DFT results

Calculations on LiV2O4 [Imma] with r2SCAN+U yield a density of 4.07 g/cm³.
Calculations on YFeSi [P4/nmm] (no spin) with r2SCAN yield a density of 5.45 g/cm³, a cohesive energy of 4.98 eV/atom and a states at Fermi level of 0.77 per eV per atom.